compound & space group & case & theory & remark & isotropic ⁶⁹Ga hyperfine coupling a [MHz] & axial ⁶⁹Ga hyperfine coupling b (A∥ = a + 2b) [MHz] \\
\hline
wurtzite GaN & P63mc & Cd on Ga's site next to Mn on Ga's site, charge +1, spin 1, about Cs symmetry, nucleus: Ga with 4 N at 1.93 to 2.04 Å, 3.18 Å from the atom with the most spin & r²SCAN on HSE06 geometries & the isotropic part lacks core polarization; in a test radical the isotropic part was over 25% off the all-electron value & 26.1 & 1.66 \\